{"compound": "Au2O", "space_group": "Pn-3m", "method": "DFT (r2SCAN)", "density [g/cm³]": 12.88, "cohesive energy [eV/atom]": 3.17}
{"compound": "Be2SiO4 (beryllium orthosilicate)", "space_group": "No. 7", "method": "DFT (r2SCAN)", "density [g/cm³]": 3.00, "energy above competing phases [meV/atom]": 75, "cohesive energy [eV/atom]": 6.31, "experimental value": "Be2SiO4 (phenakite, R-3): density = 2.98 g/cm³ (measured specific gravity)"}